DFT results

Task: estimate the r2SCAN meta-GGA result for Cl substituting for Si at the coincidence interface of tetragonal MoSi2(110) with Si-terminated 3C-SiC(111) (substitutional on Si (1.0 Å from the interface plane, one solute per 0.71 nm²), 4:9 commensurate cells, misorientation 0.1°, SiC strains -2% and -2.3%) (remark: not checked against measurements; an idealized interface, with no sites tried inside the SiC).
Answer: segregation energy relative to a substitutional site in bulk MoSi₂ (negative = favorable segregation) -2.72 eV

Task: estimate the RPBE result for C11b MoSi₂ with Mo substituted on Si sites at the (103)[010] symmetric tilt grain boundary (antisite atoms at a planar density of 1 per 0.99 nm²) (remark: not checked against measurements).
Answer: ΔE_seg for the lowest-energy segregation site, bulk MoSi₂ substitutional reference (negative = attractive) -1.58 eV

Q: What does r2SCAN meta-GGA give for Si substituting for Mo at the metastable form of the coincidence interface of tetragonal MoSi2(110) with O-terminated α-quartz SiO2(0001) (substituting for Mo 1.7 Å from the interface plane, one antisite atom per 1.59 nm², matched at 9:7 surface cells, rotated by 19°, SiO2 strained by 4.4% and 4%) (remark: not checked against measurements; an idealized interface, with no sites tried inside the SiO2; the partner has distorted; the clean interface may be only metastable; the host has moments that may be an artifact)?
A: The segregation energy relative to a substitutional site in bulk MoSi₂ (negative = favorable segregation) is -7.12 eV.

Task: estimate the r2SCAN meta-GGA result for S on the Mo site at the coincidence interface between tetragonal MoSi₂(110) and Ta-terminated TaN(0001) in the WC structure (A = 0.71 nm² per solute, coincidence lattice of 4:9 surface meshes, azimuthal rotation 0.1°, TaN strained by 2.8% and 2.5%) (remark: not checked against measurements; an idealized interface, with no sites tried inside the TaN; the solute relaxes over 1 Å off that site).
Answer: ΔE_seg for the lowest-energy segregation site, bulk MoSi₂ substitutional reference (negative = attractive) -3.50 eV

Q: What does r2SCAN meta-GGA give for Cl in place of Si at the MoSi₂(110) (tetragonal) / TiN(111) (Ti-terminated) coincidence interface (substitution at the most compressed Si site, coverage one solute per 0.71 nm², 4 and 9 surface cells matched, relative rotation 0.1°, TiN strained 0.9% and 0.6%) (remark: not checked against measurements; an idealized interface, with no sites tried inside the TiN)?
A: The segregation energy relative to a substitutional site in bulk MoSi₂ (negative = favorable segregation) is -1.43 eV.